Ta-Nb-Rh-In compound Ta3NbRh4In2 (space group Amm2), +1.6% biaxial strain parallel to (010) by WC -> DOS near EF (about ±0.2 eV) 0.735 states/eV per atom
Rh-Ag-Zn compound Rh2AgZn3 (space group P4/mmm) by DFT (LDA) -> DOS near EF (about ±0.2 eV) 0.235 states/eV per atom
Ir-Zn compound Ir3Zn (space group Pmmm) by DFT-r2SCAN -> DOS near EF (about ±0.2 eV) 0.800 states/eV per atom, average Fermi velocity 3.908 10⁵ m/s, direction-averaged ωp 5.693 eV, ρ × λ (directional average) 7.858 10⁻¹⁶ Ω m²
Ba-Pt-In compound BaPt2In (space group R-3m) by DFT-r2SCAN -> DOS near EF (about ±0.2 eV) 0.393 states/eV per atom, average Fermi velocity 5.856 10⁵ m/s, direction-averaged ωp 4.763 eV, ħω_p,ab 5.639 eV, ρ × λ (directional average) 17.57 10⁻¹⁶ Ω m², basal-plane resistivity scaling figure of merit (ρ0λ) 12.86 10⁻¹⁶ Ω m²
Co-Cu-Al compound Co2CuAl3 (space group Cmmm) by mBEEF -> DOS near EF (about ±0.2 eV) 0.548 states/eV per atom
CaYIr2Ga (space group Imm2), +4.5% shear strain between [001] and [100] by SCAN -> DOS near EF (about ±0.2 eV) 0.526 states/eV per atom
W-Sn compound WSn2 (space group I4/mcm) by rSCAN -> DOS near EF (about ±0.2 eV) 0.431 states/eV per atom
La2Ge2Te (space group R-3m) by DFT (LDA) -> DOS near EF (about ±0.2 eV) 0.392 states/eV per atom
V-Mo-Sn compound V3Mo3Sn2 (space group R32), cell parameters taken from V3Mo3Ge2 by DFT-PBEsol -> DOS near EF (about ±0.2 eV) 0.404 states/eV per atom
barium gold silicide BaAuSi (space group Pmma) by DFT-HSE06 (remark: doubtful) -> DOS near EF (about ±0.2 eV) 0.272 states/eV per atom
SrYAl4 (space group F-43m), +1% biaxial strain in the (110) plane, other dimensions held by r2SCAN+SOC -> DOS near EF (about ±0.2 eV) 0.544 states/eV per atom, strain-induced change in total energy 2.229 meV atom⁻¹, mean in-plane stress σ∥ (positive = tensile) 1.573 GPa
tantalum platinum nitride Ta3PtN (space group Pm-3m), cell parameters taken from V3PtN by rVV10 -> DOS near EF (about ±0.2 eV) 0.599 states/eV per atom